Computed values

BaAl2 (C2/m) by r2SCAN → interband ε2 (0.5 eV) 25, interband ε2 (0.75 eV) 19, interband ε2 (1 eV) 16, interband ε2 (1.25 eV) 18, interband ε2 (1.5 eV) 19, interband ε2 (2 eV) 16